DFT results

Fe₄TiZr₃H₄ (space group Fmm2) by DFT (PBEsol) => energy of mixing from TiFeH and ZrFeH in the Pmma structure 23.09 meV/atom, Poisson's ratio (Hill average) 0.324, longitudinal speed of sound in a polycrystal 5.843 km/s, transverse speed of sound in a polycrystal 2.980 km/s, elastic Debye temperature 451.4 K